Calculated properties

SiO2(101) surface (α-cristobalite) bearing 4.9 OH/nm² as single silanols, reaction O-Mn(EtCp)* + N2H4 → O-Mn(NHNH2)* + EtCpH (co-reactant's ligand exchange; following O-H* + Mn(EtCp)2 → O-Mn(EtCp)* + EtCpH; the grafted Mn is bonded to one O and one OH of the surface), 1.63 nm² cell by transition-state theory on r²SCAN+rVV10 (remark: this method missed its lab check on barriers; the products lie above the transition state) → log10 of the rate of crossing the barrier in s⁻¹ (from the gas at 1 Torr, per free site, 200 °C) 1.0, log10 of the rate of crossing the barrier in s⁻¹ (from the gas at 1 Torr, per free site, 300 °C) 0.9, log10 of the rate of crossing the barrier in s⁻¹ (from the gas at 1 Torr, per free site, 400 °C) 0.9, log10 of the rate constant of crossing the barrier in s⁻¹ (from the adsorbed state, 100 °C) 0.6, log10 of the rate constant of crossing the barrier in s⁻¹ (from the adsorbed state, 200 °C) 3.1, log10 of the rate constant of crossing the barrier in s⁻¹ (from the adsorbed state, 300 °C) 4.7